Task: estimate the r²SCAN+U result for the molybdenum oxide Mo2O3 (space group Ia-3, No. 206).
Answer: shear modulus 60 GPa and E-modulus 162 GPa

Task: estimate the r2SCAN meta-GGA result for the Pt-Pb-Bi compound PtPbBi (space group P-62m, No. 189).
Answer: shear modulus 14 GPa and E-modulus 39 GPa

Q: What does r²SCAN+rVV10 give for the lutetium silver antimonide Lu5Ag2Sb (space group I4/mcm, No. 140)?
A: The shear modulus is 27 GPa and the E-modulus is 72 GPa.

Task: estimate the r2SCAN meta-GGA result for the nickel phosphide NiP2 (space group Pnma, No. 62).
Answer: shear modulus 63 GPa and E-modulus 162 GPa

Task: estimate the r2SCAN meta-GGA result for the Mn-Fe-Al compound MnFeAl2 (space group I4/mmm, No. 139).
Answer: shear modulus 69 GPa and E-modulus 174 GPa

Task: estimate the r2SCAN meta-GGA result for the Ca-Ir compound Ca3Ir2 (space group R-3, No. 148).
Answer: shear modulus 21 GPa and E-modulus 55 GPa

Task: estimate the r2SCAN meta-GGA result for the gold aluminum oxide Au2AlO2 (space group R-3m, No. 166).
Answer: shear modulus 52 GPa and E-modulus 143 GPa

Q: What does r2SCAN meta-GGA give for Mg3Ta8Os3Ir5Al3Sn5 (space group R3m, No. 160)?
A: The shear modulus is 86.7 GPa and the E-modulus is 226 GPa.

Q: What does r²SCAN+rVV10 give for Ba10Au3I17 (space group P21/m)?
A: The shear modulus is 11 GPa and the E-modulus is 28 GPa.

Task: estimate the r2SCAN meta-GGA result for the erbium tungsten nitride Er3WN3 (space group P4/nmm, No. 129).
Answer: shear modulus 139 GPa and E-modulus 338 GPa

Q: What does r2SCAN meta-GGA give for Sc2GeSe (space group P63/mmc, No. 194)?
A: The shear modulus is 49 GPa and the E-modulus is 123 GPa.

Task: estimate the r2SCAN meta-GGA result for Cd30SnSe21S11 (space group Cm, No. 8).
Answer: shear modulus 15 GPa and E-modulus 42 GPa

Q: What does r2SCAN meta-GGA give for the silver bismuth oxide Ag3Bi4O12 (space group Im-3, No. 204)?
A: The shear modulus is 51 GPa and the E-modulus is 135 GPa.

Q: What does r²SCAN+rVV10 give for InTaW8Se6S12 (space group P63/mmc, No. 194)?
A: The shear modulus is 26 GPa and the E-modulus is 62 GPa.

Q: What does r²SCAN+rVV10 give for SnGe3(SeO3)8 (space group P21/c)?
A: The shear modulus is 40 GPa and the E-modulus is 98 GPa.

Task: estimate the r²SCAN+rVV10 result for Rb2CdO2 (space group Pbcn).
Answer: shear modulus 14 GPa and E-modulus 38 GPa